First-principles data

Compound & Space group & Functional & Remark & Result \\
\hline
Zn0.0625Cd0.9375Te/Hg0.6875Mg0.3125Te on CdTe(001) & - & HSE06 with spin–orbit coupling & - & conduction band lineup (Hg0.6875Mg0.3125Te measured from Zn0.0625Cd0.9375Te) -0.590 eV; valence band lineup (Zn0.0625Cd0.9375Te measured from Hg0.6875Mg0.3125Te) -0.155 eV; theoretical energy gap of Zn0.0625Cd0.9375Te 1.27 eV; theoretical energy gap of Hg0.6875Mg0.3125Te 0.524 eV \\
R-3 ZnTiO3(0001) on I4/mmm Ca2ZnN2(001) & - & r²SCAN+rVV10 & - & interfacial work of separation 1.51 J/m^2; shortest film–substrate distance 1.90 angstrom; interfacial dipole 0.835 eV \\
cubic ScPt3(100) on tetragonal BiOBr(001) & - & r²SCAN+rVV10 & this method failed a lab check: work of separation & interfacial work of separation 0.607 J/m^2 \\
monoclinic Zn3Mo2O9(001) on tetragonal CuInS2(101) & - & r²SCAN+rVV10 & - & interfacial work of separation 0.597 J/m^2; shortest film–substrate distance 2.12 angstrom; interfacial dipole 0.474 eV \\
bilayer Ta2Se & - & r²SCAN+rVV10 & - & normal stiffness 72.3 GPa/nm; shear stiffness per unit area 32.9 GPa/nm; z_min(upper-layer nuclei) − z_max(lower-layer nuclei) 2.78 angstrom \\
tetragonal TlInSe2(211) on tetragonal CuGaSe2(101) & - & r²SCAN+rVV10 & - & interfacial work of separation 0.645 J/m^2; shortest film–substrate distance 2.47 angstrom; interfacial dipole -0.610 eV \\
bcc Na(100) on AuCu3-type TmIn3(100) & - & r²SCAN+rVV10 & - & interfacial work of separation 1.05 J/m^2; shortest film–substrate distance 3.22 angstrom; CPD -1.61 eV \\
tetragonal AlInAs2(100) [zincblende (110)]/spinel MgSc2S4(110) & - & r²SCAN+rVV10 with HSE06 band edges & - & valence band lineup (AlInAs2 measured from MgSc2S4) 1.06 eV; conduction band lineup (AlInAs2 measured from MgSc2S4) -0.152 eV \\
Fd-3m YPt2(100) on I4/mmm BaO2(001) & - & r²SCAN+rVV10 with HSE06 band edges & this method failed a lab check: a barrier's change between two metals on one substrate & φ_Bn 1.64 eV; φ_Bp 2.21 eV \\
α-Al(100) on cubic Fe3O4(100) & - & r²SCAN+rVV10 & - & interfacial work of separation 2.23 J/m^2; shortest film–substrate distance 1.77 angstrom; CPD -0.542 eV \\
hexagonal NbN(10-10)/monoclinic Ag2SiS3(001) & - & r²SCAN+rVV10 with HSE06 band edges & this method failed a lab check: a barrier's change between two metals on one substrate & φ_Bn 1.94 eV; φ_Bp 0.564 eV \\
orthorhombic TcP3(100) on tetragonal HfO2(101) & - & r²SCAN+rVV10 & - & interfacial work of separation 0.908 J/m^2; shortest film–substrate distance 1.61 angstrom; interfacial dipole 1.40 eV \\
fcc Pb(100)/cubic KZnF3(100), coincidence cell 2 & - & r²SCAN+rVV10 with HSE06 band edges & this method failed a lab check: a barrier's change between two metals on one substrate & φ_Bn 2.17 eV; φ_Bp 4.21 eV \\
skutterudite IrAs3(100)/cubic BaZrO3(100) & - & r²SCAN+rVV10 with HSE06 band edges & - & valence band lineup (IrAs3 measured from BaZrO3) 2.47 eV; conduction band lineup (IrAs3 measured from BaZrO3) -1.48 eV \\
Ti3Ni2Zn3 intermetallic & #189 & r2SCAN & - & ρ 6.65 g/cc; formation energy with respect to competing phases 48 meV per atom; cohesive energy 3.78 eV/atom; Fermi-level density of states 0.72 per eV per atom \\
CaCu5-type YCo5(10-10) on tetragonal Ag2BaGeS4(110) & - & r²SCAN+rVV10 & - & shortest film–substrate distance 2.23 angstrom; interfacial dipole -0.120 eV \\
NiSi2–Ge(111) interface & - & r²SCAN with HSE06 band edges & - & φ_Bn 0.569 eV; φ_Bp 0.0834 eV \\
cubic ScS(100)/wurtzite-stannite Cu2ZnSiS4(010) & - & r²SCAN+rVV10 with HSE06 band edges & this method failed a lab check: a barrier's change between two metals on one substrate & φ_Bn 0.274 eV; φ_Bp 2.43 eV \\
trigonal SnS2(0001) on orthorhombic KAuO2(001) & - & r²SCAN+rVV10 & - & interfacial work of separation 0.358 J/m^2; shortest film–substrate distance 3.35 angstrom; interfacial dipole 3.27 eV \\
tetragonal ZrAl3(101) on half-Heusler LiZnP(110) & - & r²SCAN+rVV10 & - & shortest film–substrate distance 2.46 angstrom; interfacial dipole 0.824 eV \\
cubic ZnS(110)/cubic NaCl(100) & - & r²SCAN+rVV10 with HSE06 band edges & - & valence band lineup (ZnS measured from NaCl) 1.60 eV; conduction band lineup (ZnS measured from NaCl) -1.68 eV \\
cubic Li2Te(111) on cubic GaAs(111)B & - & r²SCAN+rVV10 & - & interfacial work of separation 0.574 J/m^2; shortest film–substrate distance 2.59 angstrom; interfacial dipole -0.838 eV \\
rhombohedral Sb(01-15)/hexagonal YCuO2(10-10) & - & r²SCAN+rVV10 with HSE06 band edges & this method failed a lab check: a barrier's change between two metals on one substrate & φ_Bn 2.15 eV; φ_Bp 1.78 eV \\
P-4m2 InGaAs2(100) [zincblende (110)] on Fd-3m Bi2Sn2O7(110) & - & r²SCAN+rVV10 & - & interfacial work of separation 0.567 J/m^2; shortest film–substrate distance 1.85 angstrom; interfacial dipole -0.174 eV \\
cubic MgS(100) on trigonal Ag2BaS2(0001) & - & r²SCAN+rVV10 & - & interfacial work of separation 0.729 J/m^2; shortest film–substrate distance 2.60 angstrom; interfacial dipole -0.313 eV \\
C2/c Cu6Sn5(100) on F-43m CdS(110) & - & r²SCAN+rVV10 & this method failed a lab check: work of separation & interfacial work of separation 0.932 J/m^2 \\
ScCu2 & I4/mmm & r²SCAN+rVV10 with HSE06's edges & - & Φ_Bn at the GaN(10−10) interface (r2SCAN+rVV10, HSE06 band edges) 0.76 eV; Schottky barrier E_F − E_V at the junction with GaN(10−10) (r2SCAN+rVV10, HSE06-corrected band edges) 2.49 eV \\
MgB2O4 & #60 & r2SCAN & - & ΔH_f -2.69 eV/atom \\
CdPSe3 on SnS & - & HSE06 with r²SCAN's spin-orbit shift & - & theoretical energy gap of SnS 2.13 eV; theoretical energy gap of CdPSe3 2.37 eV \\
hexagonal CuAlO2(10-10)/tetragonal CuInSe2(110) & - & r²SCAN+rVV10 with HSE06 band edges & - & valence band lineup (CuAlO2 measured from CuInSe2) -1.23 eV; conduction band lineup (CuAlO2 measured from CuInSe2) 1.53 eV \\
Sn(100) on Ga2O3(010) (β-gallia structure) & - & r²SCAN+rVV10 with HSE06 band edges & - & φ_Bn 0.908 eV \\
cubic CoSi2(111)/hexagonal InGaO3(0001) & - & r²SCAN+rVV10 with HSE06 band edges & this method failed a lab check: a barrier's change between two metals on one substrate & φ_Bn -0.439 eV; φ_Bp 3.74 eV \\